First-principles data

m-HfO2(-111) with surface hydroxyls present as bridging OH (2.3 nm⁻²) and terminal OH (2.3 nm⁻²), HfCl4 adsorbed on a full inhibitor layer of aniline (bound by aniline + OH* → C6H6N* + H2O; 4.6 per nm²), supercell area of 1.31 nm² | ωB97M-V//r2SCAN+rVV10 (remark: not checked against measurements) | energy change on adsorption of the intact molecule (negative if bound): -0.44 eV
bare TiN(100), hydridodimethylaluminium adsorbed on a full inhibitor layer of aniline (bound by aniline → C6H6N* + ½ H2; 4.5 per nm²), 1.78 nm² cell | optB88-vdW//r2SCAN+rVV10 (remark: not checked against measurements) | energy change on adsorption of the intact molecule (negative if bound): -0.60 eV